formula  space group  functional  result
BaGaF<sub>5</sub> (111) surface  P2<sub>1</sub>2<sub>1</sub>2<sub>1</sub>  r²SCAN  surface energy 0.45 J m⁻²
CaSn(BO3)2  R-3  r²SCAN, without spin-orbit coupling, over all directions  conduction-band effective mass 0.72 m_e